First-principles data

a-HfO2 (6.7 OH/nm²), Cl atom (in Cl5W; bonded to W; Cl-W 2.27 Å; one of 3 alike) of reacted WCl6 (split into Cl5W (on Hf and O) and Cl (on Hf)), surface coverage 0.84 nm⁻²
functional: PBEsol ΔSCF on r2SCAN+rVV10 geometries
remark: its lab check passed, but had no case like this; one small patch, and a learned potential made the glass; other products may be lower; less sure, as electrons probably drifted into a level that the hole pulls down
Cl 2p3/2 binding energy (referenced to the vacuum level of the adsorbate-free surface, calibrated to one measured line): 204.13 eV

clean monoclinic ZrO2(-111) surface, Cl atom (in Cl3Ti; bonded to Ti, and to 2 Zr of the surface) of the adsorbed product of the step TiCl3* → TiCl2* + Cl* (earlier: TiCl4 dissociates at its bond to Cl), surface coverage 0.75 nm⁻²
functional: PBEsol ΔSCF on r2SCAN+rVV10 geometries
remark: its lab check passed, but had no case like this; the product may have lower forms
Cl 2p3/2 binding energy (referenced to the vacuum level of the adsorbate-free surface, calibrated to one measured line): 203.56 eV